| Formula | Space group | System | Theory | Result |
|---|---|---|---|---|
| InGa2P2As | Imm2 | +1.2% uniaxial strain along [100] | GFN1-xTB (tight binding) | volume 23.9 Å3/atom |
| fluorite-type cobalt disilicide | No. 225 | under biaxial strain of +1.6% in the (001) plane | r²SCAN | lowest ω_opt(Γ) (< 0 if imaginary) 318.2 1/cm |